When Zr_i in elemental silicon (Si) (charge 0, spin 1, about C3v symmetry, nucleus: Si with 4 Si at 2.34 to 2.47 Å and 1 Zr at 2.78 Å, 2.78 Å from the atom with the most spin, mean of 3 alike) is calculated with HSE (remark: the ground state is unsure; not fully relaxed; the isotropic part lacks core polarization), the ²⁹Si isotropic hf coupling (Axx + Ayy + Azz)/3 is -2.43 MHz and the ²⁹Si dipolar hyperfine coupling T (A∥ = a_iso + 2T) is -6.01 MHz.